Calculated properties

When CrGe2 (space group I4/mmm) (constrained to the CrSi2 lattice) is calculated with SevenNet-0 (machine-learned potential), the lowest optical phonon at the zone centre (negative if imaginary) is 206.0 cm⁻¹.
When BaSr3SiGe3 (space group Pmm2) is calculated with DFT (r2SCAN), the lowest optical phonon at the zone centre (negative if imaginary) is 44.93 cm⁻¹.
We ran DFT (r2SCAN) on B20 NiSi (+1.2% strain applied along the [001] axis) and found that its lowest optical phonon at the zone centre (negative if imaginary) is 110.0 cm⁻¹.
We ran hybrid DFT (HSE06) on InAl3N3As (space group Pm) (pressure: 8 GPa) and found that its lowest optical phonon at the zone centre (negative if imaginary) is 78.75 cm⁻¹.